Computed values

Calculations on the reaction NH3(g) → NH2* + H* (dissociative adsorption; NH2 goes to the Si atom and H to the C atom) at an atom of a step's edge and a top atom bonded to it (bare C and bare Si) on stepped (0001) surface of 4H-SiC (bilayer step height), all other surface sites capped by H (2.62 nm² cell) with RPBE//r2SCAN+rVV10 (remark: not checked against measurements) yield a binding energy before reaction (negative if bound) of -1.20 eV and an energy of the product relative to the separated reactants of -2.83 eV. Calculations on the etch step PF3(g) → F (on 1 Ti) + PF2 (on 1 O and 1 Ti) (PF3 breaking its P-F bond) on bare rutile TiO2(110) (1.15 nm² cell) with HSE06-D3(BJ)//r2SCAN+rVV10 (remark: not checked against measurements; sensitive to the slab's thickness) yield an initial-state adsorption energy E_ads (negative values indicate binding) of -0.61 eV and an E(product) − E(separated reactants) of -1.70 eV. Calculations on the reaction GeH4(g) + Cl* → GeH3* + HCl(g) (exchange with a surface group; the two bonds swap partners) at a surface Ge atom next to Si on Cl-covered Si(001)-2×1 (2.36 nm² cell) with ωB97M-V//r2SCAN+rVV10 (remark: not checked against measurements) yield a binding energy before reaction (negative if bound) of -0.16 eV, a reaction energy ΔE, separated reactants → separated products of 0.02 eV and an energy of reaction from isolated reactants to adsorbed products, before any product desorbs of 0.11 eV. Calculations on the reaction O-H* + Ta(NtBu)(NEt2)3 → O-Ta(NtBu)(NEt2)2* + HNEt2 (first ligand exchange) on OH-terminated amorphous InGaZnO₄ (6.9 OH/nm²) (1.16 nm² cell) with r2SCAN+rVV10 (remark: not checked against measurements; one patch of a glass that a learned potential made) yield a binding energy before reaction (negative if bound) of -1.60 eV, a reaction energy ΔE, separated reactants → separated products of -1.66 eV, a reaction energy for the lowest-energy site found, between separated reactants and separated products of -2.48 eV and an energy of reaction from isolated reactants to adsorbed products, before any product desorbs of -1.61 eV. Calculations on the reaction GeH4(g) → GeH3* + H* (dissociative adsorption; GeH3 goes to the Ge atom and H to the Si atom) at the two atoms of one dimer (bare Si and bare Ge) on clean (2×1)-reconstructed Si₀.₇₅Ge₀.₂₅(001) under −1.0% epitaxial strain, matched to Si (2.36 nm² cell) with r2SCAN+rVV10 (remark: not checked against measurements; one random arrangement of the alloy) yield a binding energy before reaction (negative if bound) of -0.49 eV and an energy of reaction from isolated reactants to product, at the best site identified of -2.04 eV. Calculations on the reaction BH3(g) + H* → BH2* + H2(g) (exchange with a surface group; the two bonds swap partners) at a surface Si atom on H-covered Si(001)-2×1, strained by +1.5% in its plane (2.44 nm² cell) with RPBE//r2SCAN+rVV10 (remark: not checked against measurements) yield a binding energy before reaction (negative if bound) of -0.49 eV, a reaction energy ΔE, separated reactants → separated products of 0.11 eV, an energy of reaction from isolated reactants to adsorbed products, before any product desorbs of 0.15 eV and an E_des of the gaseous product of -0.04 eV. With RPBE//r2SCAN+rVV10, we obtain for the reaction O-H* + SiMe2(NMe2)2 → O-SiMe(NMe2)2* + CH4 (first ligand exchange) on OH-terminated amorphous SiO₂ (4.1 OH/nm²) (1.45 nm² cell) (remark: not checked against measurements; one patch of a glass that a learned potential made) a binding energy before reaction (negative if bound) of 0.07 eV and a reaction energy ΔE, separated reactants → separated products of -1.09 eV. Calculations on the reaction RuCp2 → C10H9Ru* + H* (dissociative adsorption) on clean (111) surface of Pt (1.07 nm² cell) with r2SCAN+rVV10 (remark: not checked against measurements; its electronic state is in doubt) yield a binding energy before reaction (negative if bound) of -1.06 eV, an energy of the product relative to the separated reactants of -1.46 eV and an energy of reaction from isolated reactants to product, at the best site identified of -1.77 eV. With ωB97M-V//r2SCAN+rVV10, we obtain for the reaction NH3(g) + CH3* → NH2* + CH4(g) (exchange with a surface group; the molecule's H atom bonds to the surface group's C atom, and the rest of the molecule stays on the surface) at a surface Sc atom next to Ga on H-terminated GaN(0001) apart from the reaction site (H on three top atoms in four, a neighbouring Ga bears H, 1.05 nm² cell) (remark: not checked against measurements) a binding energy before reaction (negative if bound) of -2.05 eV, a reaction energy ΔE, separated reactants → separated products of -2.22 eV, an energy of reaction from isolated reactants to adsorbed products, before any product desorbs of -2.57 eV and an E_des of the gaseous product of 0.35 eV. With ωB97M-V//r2SCAN+rVV10, we obtain for the ligand transfer F* + HI → I* + HF, which hands I to a top Hf atom (originally bonded to 5 F and 3 O) on fluorinated monoclinic HfO2(-111), with 18.3 F per nm² (1.31 nm² cell) (remark: not checked against measurements; the starting site has a lower form; the surface is metastable, as it has a lower form) an initial-state adsorption energy E_ads (negative values indicate binding) of -0.41 eV, an overall reaction energy, separated reactants to separated products of 0.60 eV, an energy of reaction from the isolated reactants to the adsorbed products, without desorption of 0.21 eV and a desorption energy (E_des) of the gas-phase product of 0.39 eV. Calculations on the reaction GeCl4(g) → GeCl3* + Cl* (dissociative adsorption) at two bonded surface atoms (bare Ge and bare Ge) on Ge(110) with H termination away from the reaction site (1.36 nm² cell) with r2SCAN+rVV10 (remark: not checked against measurements) yield a binding energy before reaction (negative if bound) of -0.39 eV and an energy of the product relative to the separated reactants of -2.25 eV. With RPBE//r2SCAN+rVV10, we obtain for the reaction O-H* + InMe3 → O-InMe2* + CH4 (first ligand exchange) on hydroxylated monoclinic ZrO2(-111), with 4.5 bridging OH per nm² (1.33 nm² cell) (remark: not checked against measurements; includes a rearrangement of the surface) an initial-state adsorption energy ΔE_ads (negative if energetically favourable) of 0.10 eV. With ωB97M-V//r2SCAN+rVV10, we obtain for the ligand transfer F* + SiHCl(CH3)2 → Cl* + SiHF(CH3)2, which hands Cl to a top Y atom (originally bonded to 8 F) on YF3(010) (1.66 nm² cell) (remark: not checked against measurements) an initial-state adsorption energy E_ads (negative values indicate binding) of -0.63 eV, an overall reaction energy, separated reactants to separated products of -0.30 eV, an energy of reaction from the isolated reactants to the adsorbed products, without desorption of -1.09 eV and a desorption energy (E_des) of the gas-phase product of 0.80 eV. With HSE06-D3(BJ)//r2SCAN+rVV10, we obtain for the reaction Al(CH3)3(g) + H* → Al(CH3)2* + CH4(g) (exchange with a surface group; the molecule's C atom bonds to the surface group's H atom, and the rest of the molecule stays on the surface) at a surface N adatom on AlN(0001)-(2×2):H with N adatoms (1.00 nm² cell) (remark: not checked against measurements) a binding energy before reaction (negative if bound) of -2.04 eV, a reaction energy ΔE, separated reactants → separated products of -1.49 eV, an energy of reaction from isolated reactants to adsorbed products, before any product desorbs of -1.73 eV and an E_des of the gaseous product of 0.24 eV. With ωB97M-V//r2SCAN+rVV10, we obtain for the reaction SiMe3(NMe2) → SiMe3* + NMe2* (dissociative adsorption) on α-Al₂O₃(0001) with no adsorbates (1.37 nm² cell) (remark: not checked against measurements) a binding energy before reaction (negative if bound) of -2.44 eV, an energy of the product relative to the separated reactants of -1.42 eV and an energy of reaction from isolated reactants to product, at the best site identified of -1.51 eV. With ωB97M-V//r2SCAN+rVV10, we obtain for the etch step *Sr + *OH + HF(g) → *Sr-F + H2O(g) (HF turning OH into H2O, with its F going to Sr; once the site has reacted with 1 HF) on pristine tetragonal SrTiO₃(001) with SrO termination (1.21 nm² cell) (remark: not checked against measurements) an initial-state adsorption energy E_ads (negative values indicate binding) of -1.13 eV, an overall reaction energy, separated reactants to separated products of -0.40 eV, an energy of reaction from the isolated reactants to the adsorbed products, without desorption of -1.41 eV and a desorption energy (E_des) of the gas-phase product of 1.01 eV. Calculations on the reaction N-H* + AlMe2(OiPr) → N-AlMe(OiPr)* + CH4 (first ligand exchange) on β-Si₃N₄ (0001) surface with NH₂ and NH densities of 6.0 and 6.0 nm⁻², respectively (1.50 nm² cell) with r2SCAN+rVV10 (remark: not checked against measurements) yield a binding energy before reaction (negative if bound) of -1.84 eV, a reaction energy ΔE, separated reactants → separated products of -1.48 eV, a reaction energy for the lowest-energy site found, between separated reactants and separated products of -2.33 eV, an energy of reaction from isolated reactants to adsorbed products, before any product desorbs of -1.67 eV and an E_des of the gaseous product of 0.19 eV. With RPBE//r2SCAN+rVV10, we obtain for the reaction SiMe3(NMe2) → SiMe3* + NMe2* (dissociative adsorption) on O(2×1)/W(110) (θ = 0.50 ML, threefold hollow) (1.13 nm² cell) (remark: not checked against measurements) a binding energy before reaction (negative if bound) of 0.77 eV, an energy of the product relative to the separated reactants of 0.63 eV and an energy of reaction from isolated reactants to product, at the best site identified of 0.29 eV. With RPBE//r2SCAN+rVV10, we obtain for the reaction NH3(g) → NH2* + H* (dissociative adsorption; NH2 goes to the Ga atom and H to the N atom) at two bonded surface atoms (bare Ga and bare N) on clean GaN(10-10), with one Al atom in the nearest like top site that isn't bonded to the site (1.32 nm² cell) (remark: not checked against measurements; the adsorbed state is at another site) a binding energy before reaction (negative if bound) of -1.41 eV. With RPBE//r2SCAN+rVV10, we obtain for the reaction O-H* + SnI4 → O-SnI3* + HI (first ligand exchange) on wurtzite-phase ZnO(0001) ALD starting surface with 5.6 bridging hydroxyls (OH) per nm² (1.08 nm² cell) (remark: not checked against measurements; the polar slab has an unscreened field) a binding energy before reaction (negative if bound) of -0.98 eV, a reaction energy ΔE, separated reactants → separated products of 0.26 eV, an energy of reaction from isolated reactants to adsorbed products, before any product desorbs of 0.53 eV and an E_des of the gaseous product of -0.26 eV. Calculations on the reaction SiH3CH3(g) → SiH2CH3* + H* (dissociative adsorption; SiH2CH3 goes to the Ga atom and H to the Ge atom) at the two atoms of one dimer (bare Ge and bare Ga) on adsorbate-free Ge(001)-(2×1) (2.56 nm² cell) with RPBE//r2SCAN+rVV10 (remark: not checked against measurements) yield a binding energy before reaction (negative if bound) of 0.13 eV and an energy of reaction from isolated reactants to product, at the best site identified of -0.27 eV. With ωB97M-V//r2SCAN+rVV10, we obtain for the ligand transfer F* + SiCl4 → Cl* + SiFCl3, which hands Cl to a top Sn atom (originally bonded to 6 F) on SnF₄(001) (1.65 nm² cell) (remark: not checked against measurements) an initial-state adsorption energy E_ads (negative values indicate binding) of -0.35 eV, an overall reaction energy, separated reactants to separated products of -0.88 eV, an energy of reaction from the isolated reactants to the adsorbed products, without desorption of -1.30 eV and a desorption energy (E_des) of the gas-phase product of 0.42 eV.